Simulation summary

Calculations on a Zn atom (bonded to 4 O; 3.42 Å from the defect) at an O vacancy (charge 0; the missing O was bonded to 3 Ga; nearest metals Ga at 1.4 Å, Ga at 1.6 Å, Ga at 2.0 Å, Zn at 3.4 Å and Ga at 3.5 Å) in amorphous GaZnO_x (Ga/Zn = 2/1) with LAK on r2SCAN geometries (remark: such values missed their lab check; a learned potential made the glass; the sign means little, as η is near 1) yield a C_Q(⁶⁷Zn) of -19.7 MHz. Calculations on HF* → F* + H* on Al-terminated RuAl(100) with 14.9 F/nm² preadsorbed (supercell area of 1.07 nm²) with optB88-vdW//rev-vdW-DF2 (remark: the same calculation in rev-vdW-DF2 missed its lab check on clean surfaces' barriers; the surface itself rearranges; the layer rearranges into a higher form than its reference, and a lower one may exist) yield an activation barrier relative to the adsorbed reactant of 0.73 eV, an E_TS − E(separately adsorbed products) of 1.81 eV and a transition-state energy relative to the gas-phase reactant of 0.38 eV. With DFT (r2SCAN), we obtain for O-site F in amorphous Ga-Zn mixed oxide ([Ga]:[Zn] = 1:5) (site average) (remark: a learned potential made the glass; not checked against measurements; some of its traps are shallow in r2SCAN, and may ionise in a larger cell) a (+/-) thermodynamic transition level below the conduction band edge of -0.65 eV. Calculations on H interstitial (H_i) near the interface, o-HfO2(100) on a-Al2O3 (amorphous Al2O3 layer, 3.5 Å away from interface 1, bonded to 1 oxygen when the charge is +1 and to 2 aluminum when it is -1) with DFT (r2SCAN) (remark: one site in one model; its depth differs with its charge; the same calculation in HSE06 missed its lab check) yield an E(+1/-1) − E_v, orthorhombic HfO2 of 3.26 eV. With RPBE ΔSCF on r2SCAN+rVV10 geometries, we obtain for an F atom (in F3Si; bonded to Si) of reacted SiF4 (split into F3Si (on Ta) and F (on Ta)) on adsorbate-free Ta (110) facet (areal coverage of 0.81 per square nanometer) (remark: not checked against measurements; other products may be lower) a ΔBE(F 1s) vs. F bonded to Si in SiF4(g) (adsorbate-free surface work function Φ added) of -3.82 eV. With PBEsol ΔSCF on r2SCAN+rVV10 geometries, we obtain for a V atom (in C6H13O3V; bonded to 3 O, and to 2 O of the surface) of the adsorbed product of the step O-VO(OiPr)2* + H → O-VO(OiPr)(OCMe2)* + H2 (earlier: VO(OiPr)3 binds at O-H and loses OiPr as iPrOH) on α-cristobalite SiO2 (101) with silanol number α_OH = 4.9 nm⁻² (single silanols) (areal coverage of 0.61 per square nanometer) (remark: not checked against measurements; the product may have lower forms; about the mean of a spin-split line; less sure for a transition metal in a compound) a core-level V 2p3/2 binding-energy shift (relative to V bonded to 4 O in gaseous VO(OiPr)3) of -1.05 eV. With a collision-limit estimate on CCSD(T)//PBE0-D3(BJ), we obtain for the gas-phase reaction AlMeCl2(py) → AlMeCl2 + pyridine (py: pyridine) (remark: not checked against measurements) a log10 of an upper bound on the high-pressure rate constant in s⁻¹ at 200 °C of 2.8, a log10 of an upper bound on the high-pressure rate constant in s⁻¹ at 300 °C of 5.6 and a log10 of an upper bound on the high-pressure rate constant in s⁻¹ at 400 °C of 7.5. Calculations on the bimolecular gas-phase addition step HF + WOCl4 → W(OH)Cl4F with PBE0-D3(BJ)//ωB97X-D3(BJ) (remark: not checked against measurements) yield a 298 K reaction enthalpy of -3.5 kJ mol⁻¹. Calculations on Se-substitutional In in freestanding ML 1T-PtSe2 with hybrid DFT (HSE06) (remark: an unsure charge correction; such values missed their lab check) yield a (-/2-) thermodynamic transition level above the valence band edge of 2.38 eV, a (-/2-) thermodynamic transition level below the conduction band edge of -0.40 eV and an absolute (-1/-2) transition level (vacuum level = 0) of -3.75 eV. Calculations on an In atom (bonded to 5 O; 3.14 Å from the defect) at interstitial H (charge +1; as a hydroxyl; nearest metals In at 2.6 Å, In at 2.7 Å, In at 3.0 Å, In at 3.1 Å and In at 3.1 Å) in amorphous In-Zn oxide (In:Zn = 2:1) with HSE06 on r2SCAN geometries (remark: such values missed their lab check, which had only other elements; a learned potential made the glass; includes a lasting rearrangement of the glass) yield a ¹¹⁵In nuclear quadrupole coupling constant (C_Q) of 405 MHz. Calculations on the product complex of the gas-phase silylation Co(acac)2 + SiH2Cl2 → Co(SiHCl2)(acac) + Hacac (quartet; Hacac: acetylacetone (enol), acac: acetylacetonate) with r2SCAN-D4//ωB97X-D3(BJ) (remark: not checked against measurements) yield a H − H(separated reactants) at 298 K of 49.5 kJ mol⁻¹. With r2SCAN+rVV10//rev-vdW-DF2, we obtain for the reaction Cu(s) + CH3CH2I(g) → CuI(s) + 3/4 C(s) + 5/4 CH4(g) (remark: not checked against measurements) an electronic energy change of the reaction, ΔE of -1.24 eV, a Δ_rG at 200 °C, p_i = 1 bar for every gas of -1.33 eV, a Δ_rG at 300 °C, p_i = 1 bar for every gas of -1.35 eV and a Δ_rG at 400 °C, p_i = 1 bar for every gas of -1.36 eV.